compound & symmetry & system & functional & quadrupole coupling constant of ⁶⁷Zn [MHz] & Voronoi spin population of the atom [electrons] \\
\hline
wurtzite zinc(II) oxide & P6$_3$mc & interstitial O (O$_{i}$), charge +1, spin 1/2, about C1 symmetry, nucleus: Zn with 4 O at 1.91 to 2.07 Å, 2.07 Å from the atom with the most spin & r2SCAN on HSE06 geometries & 40.0 & 0.015 \\